| formula | space group | functional | remark | result |
|---|---|---|---|---|
| NiCo2Al3 | P4/mmm | PET-OMat-S (machine-learned potential) | - | volume per atom 11.8 Å³/atom |
| Ca2ScTaO6 | P4/mmm | MACE-MPA-0 (machine-learned potential) | without LO-TO splitting | maximum zone-center phonon frequency (no LO-TO splitting) 855 cm-1 |